Computed values

1. Bi₃InSe₆ in Cmc2₁, orthorhombic, (110) face, 8.9 Å film: DFT-PBEsol surface energy σ 0.18 J/m2
2. AgCu9 in Cmmm: SevenNet-0 (machine-learned potential) atomic volume 12.4 Å³/atom
3. CdZn₂SSe₂ in I-4m2, tetragonal: DFT-PBEsol mh* (harmonic average over directions) 0.233 m_0, arithmetic mean of the Voigt and Reuss shear moduli 23.88 GPa, Young's modulus (Voigt–Reuss–Hill average) 63.71 GPa, single-crystal elastic constant C11 102.7 GPa, single-crystal elastic constant C12 33.54 GPa
4. Sn₇Ge₇Si₂ in P3m1, trigonal, neutral Ge vacancy (site 3 of 7), 48-atom cell: DFT-r2SCAN (remark: doubtful: the moment doesn't fit the electron count, so bands are partly filled on this k-mesh) calculated HOMO-LUMO gap 0.000 eV